Formula	Space group	Method	Density ρ [g cm⁻³]	Nearest-neighbor distance averaged over all atoms [Å]	Cell length a [Å]	Unit-cell edge length b [Å]	Lattice constant c [Å]	Average nearest-neighbor distance around Ag (CN = 3) [Å]
Ba4Ag3AuAs2P2	Imm2	r²SCAN	6.584	2.896	4.554	18.01	7.883	2.629